{"formula": "pristine Cu(100)", "case": "ordered monolayer of the amine C4H11N (R-NH2 → RNH2*, R = butyl), 5.26 molecules per nm², 2 per cell", "xc": "r2SCAN+rVV10 on rev-vdW-DF2 geometries", "remark": "this kind of calculation missed its lab check; such changes were mostly too negative", "work function change upon coating [eV]": -3.03}